Computed values

According to TASK, Ag<sub>2</sub>TaAsO<sub>6</sub> [P-1] has a calculated VBM–CBM gap of 2.86 eV.